Within r2SCAN+U, WCrMnO6 in P-1, triclinic is found to have a mean atomic volume of 10.6 Å3/atom.